Computed values

Task: estimate the r²SCAN result for cubic CuNi7 (Fm-3m, No. 225).
Answer: Ni–Cu nearest-neighbor distance 2.47 Å and distance between nearest nickel atoms 2.47 Å

Q: What does r²SCAN give for NbNi6Te2 (I4mm)?
A: The Ni–Te nearest-neighbor distance is 2.51 Å, the Nb–Ni nearest-neighbor distance is 2.55 Å and the distance between nearest nickel atoms is 2.56 Å.

Q: What does r²SCAN+U give for monoclinic MnO5S (C2/c, No. 15)?
A: The S–O nearest-neighbor distance is 1.48 Å and the Mn–O nearest-neighbor distance is 1.78 Å.

Q: What does r²SCAN give for Ti2W3Si4 (P21/c)?
A: The distance between nearest silicon atoms is 2.41 Å, the W–Si nearest-neighbor distance is 2.43 Å and the Ti–Si nearest-neighbor distance is 2.59 Å.

Q: What does r²SCAN give for Mg4P2O (I4/mmm)?
A: The Mg–O nearest-neighbor distance is 2.01 Å and the Mg–P nearest-neighbor distance is 2.56 Å.

Q: What does r²SCAN give for orthorhombic Ag4LaY (Cmmm, No. 65)?
A: The distance between nearest silver atoms is 3.01 Å, the Y–Ag nearest-neighbor distance is 3.03 Å and the La–Ag nearest-neighbor distance is 3.12 Å.

Task: estimate the r²SCAN result for hexagonal Nb3S6Sc (P6322, No. 182).
Answer: Nb–S nearest-neighbor distance 2.49 Å and Sc–S nearest-neighbor distance 2.56 Å

Q: What does r²SCAN give for tetragonal Eu3N6Ta2 (I4/mmm, No. 139)?
A: The Ta–N nearest-neighbor distance is 1.90 Å and the Eu–N nearest-neighbor distance is 2.41 Å.